Calculated properties

crystal; case; theory; remark; abs. face-to-face vacuum-level offset [eV]
isolated slab with 6 metal-atom layers built from bulk P42/nmc HfO2 in the (110) orientation; indexed on a 3.6 × 3.6 × 5.2 Å cell, with 1 HF taken up on each face per 26 Å² cell; LDA on r2SCAN+rVV10 geometries; "not checked against measurements; it may have no barrier to the lower form; sensitive to the arrangement of H; only metastable"; 0.02
isolated slab with 5 metal-atom layers built from bulk P42/nmc ZrO2 in the (101) orientation; indexed on a 3.6 × 3.6 × 5.2 Å cell, with 4 HF taken up on each face per 45 Å² cell; PBEsol on r2SCAN+rVV10 geometries; "not checked against measurements; sensitive to the arrangement of H"; 0.01